First-principles data

With DFT (PBEsol), we obtain for AgCu2Co [P-6m2] a lowest optical phonon frequency at Γ (imaginary shown as negative) of 58.26 cm⁻¹.
Calculations on Cs2ZrWCl6 [P-3m1] with PET-MAD-S 1.6 (machine-learned potential) yield a lowest optical phonon frequency at Γ (imaginary shown as negative) of -140.0 cm⁻¹.
With r2SCAN+D3(BJ)-ATM, we obtain for AsTaBr8 [P2/m] a lowest optical phonon frequency at Γ (imaginary shown as negative) of -71.05 cm⁻¹.
With DFT (LDA), we obtain for ordered Si0.5Ge0.5 [Ama2, No. 40] (+0.8% uniaxial strain along [100]) a lowest optical phonon frequency at Γ (imaginary shown as negative) of 72.61 cm⁻¹.
With DFT (LDA), we obtain for NbSe4W [P-6m2, No. 187] (-3.6% biaxial strain in the (0001) plane) a lowest optical phonon frequency at Γ (imaginary shown as negative) of 29.33 cm⁻¹.
With MACE-MPA-0 (machine-learned potential), we obtain for B2In5Sb7 [R3m, No. 160] a lowest optical phonon frequency at Γ (imaginary shown as negative) of 18.93 cm⁻¹.
Calculations on B1 InN (-2.25% biaxial strain in the (001) plane, other dimensions held) with MACE-MPA-0 (machine-learned potential) yield a lowest optical phonon frequency at Γ (imaginary shown as negative) of 200.7 cm⁻¹.
Calculations on Ga [Cmce, No. 64] (+1% biaxial strain in the (100) plane, other dimensions held) with SevenNet-0 (machine-learned potential) (remark: doubtful: it relaxed to a cell whose proportions differ from the given one's by over 8%) yield a lowest optical phonon frequency at Γ (imaginary shown as negative) of 60.34 cm⁻¹.
Calculations on Cd3OSi [Pm-3m, No. 221] with SevenNet-l3i5 (machine-learned potential) yield a lowest optical phonon frequency at Γ (imaginary shown as negative) of -79.91 cm⁻¹.
With rev-vdW-DF2, we obtain for BN [P-6m2, No. 187] a lowest optical phonon frequency at Γ (imaginary shown as negative) of 48.79 cm⁻¹.
Calculations on WC-type MoN [P-6m2] (+1% uniaxial strain along [1-100]) with DFT (r2SCAN) yield a lowest optical phonon frequency at Γ (imaginary shown as negative) of 485.6 cm⁻¹.
With DFT (PBEsol), we obtain for AlNaSi [P4/nmm, No. 129] (+2.25% biaxial strain in the (001) plane, other dimensions held) a lowest optical phonon frequency at Γ (imaginary shown as negative) of 103.9 cm⁻¹.